Li11Mg (P-6m2), Cd substituting for Li (site 4 of 6), 1 in 44
functional: PET-OMAD-S (machine-learned potential)
ΔE_sub: -0.62 eV

TiSi2O6 (C2), F substituting for O (site 3 of 3), 1 in 24
functional: r2SCAN meta-GGA
remark: doubtful: it includes the strain energy of another functional's geometry
ΔE_sub: 1.31 eV

Ga2Al2SbAs3 (C2), Zn-on-Al substitution (next to 4 As), sublattice concentration 1/12
functional: DFT (PBEsol)
ΔE_sub: 0.71 eV

C15 MgCu2, Pt-on-Cu substitution, sublattice concentration 1/16
functional: RPBE
remark: doubtful: it includes the strain energy of another functional's geometry
ΔE_sub: -1.14 eV

HfVSi (P4/nmm), Al substituting for Si, 1 in 8
functional: AM05
remark: doubtful: it includes the strain energy of another functional's geometry
ΔE_sub: 1.90 eV

Ca2NH (P-3m1), C-on-N substitution, sublattice concentration 1/9
functional: SevenNet-l3i5 (machine-learned potential)
ΔE_sub: 3.40 eV

zinc-blende SnGe, Ga-on-Sn substitution, sublattice concentration 1/16
functional: PET-OMat-S (machine-learned potential)
ΔE_sub: -0.04 eV

β-MgCl2 (P-3m1), Se substituting for Cl, under +1% of biaxial strain in the (0001) plane, 1 in 36
functional: PBEsol+D3(BJ)
remark: doubtful: it includes the strain energy of another functional's geometry
ΔE_sub: 3.41 eV

C15b Laves phase CaMgNi4, In-on-Mg substitution, sublattice concentration 1/4
functional: DFT (PBE)
remark: doubtful: it includes the strain energy of another functional's geometry
ΔE_sub: -0.26 eV

B2 ScCu, W-on-Sc substitution, sublattice concentration 1/16
functional: r2SCAN meta-GGA
ΔE_sub: 2.36 eV

CsCl-type CaHg (Pm-3m), Al substituting for Hg, 1 in 16
functional: r2SCAN meta-GGA
ΔE_sub: 0.86 eV

Na3As-type Na3P, Te-on-P substitution, sublattice concentration 1/6
functional: rSCAN
remark: doubtful: it includes the strain energy of another functional's geometry
ΔE_sub: -0.51 eV

W3MoO12 (P4), Nb-on-W substitution (site 1 of 3), sublattice concentration 1/6
functional: DFT (PBEsol)
remark: doubtful
ΔE_sub: 0.37 eV

Ge4P2BrCl, Se substituting for Cl in a sheet, 1 in 4
functional: DFT (PBEsol)
ΔE_sub: 1.34 eV

Zn5S3Se2 (Cm), Cl substituting for S (site 2 of 3), 1 in 9
functional: SevenNet-0 (machine-learned potential)
ΔE_sub: 0.16 eV

Ti2SSe3 (P3m1), W substituting for Ti (next to 6 Se), 1 in 8
functional: MACE-MPA-0 (machine-learned potential)
remark: doubtful: it includes the strain energy of another functional's geometry
ΔE_sub: 1.37 eV